Task: estimate the derived from HSE06, and from the study of a defect (r2SCAN+rVV10, against HSE06's band edges, with one trapped carrier's self-interaction removed) result for As replacing Se in ordered Sn0.25Ge0.75Se2O6 (No. 14).
Answer: distance of the dopant's acceptor level from the nearer band edge 2.48 eV

Task: estimate the r2SCAN meta-GGA result for Al12C3N8 (No. 160).
Answer: density 3.17 g/cm³, energy above competing phases 57 meV/atom and cohesive energy 5.68 eV/atom

Q: What does rev-vdW-DF2 give for InTe2 (No. 164)?
A: The magnetic moment is 0.00 μB per atom.

Q: What does r2SCANh give for CuZn7Ge7TaO24 (No. 1)?
A: The theoretical band gap is 1.29 eV.

Task: estimate the r2SCAN meta-GGA result for Ag8Ir8O27 (R3m).
Answer: formation energy -0.59 eV per atom

Q: What does r2SCAN+rVV10 give for Rb2MgBr4 (No. 139)?
A: The formation energy is -1.88 eV per atom.

Task: estimate the r2SCAN meta-GGA result for La8Sc3Al4HfO24 (No. 83).
Answer: density 6.58 g/cm³, energy above competing phases 51 meV/atom, cohesive energy 6.96 eV/atom and states at Fermi level 0.09 per eV per atom

Q: What does a learned potential (on structures that it relaxed and DFT didn't) give for β-sulfur trioxide (ion: H, by: interstitial, directions: 3)?
A: The migration barrier for interstitial H in all three directions, by a learned potential is 0.23 eV.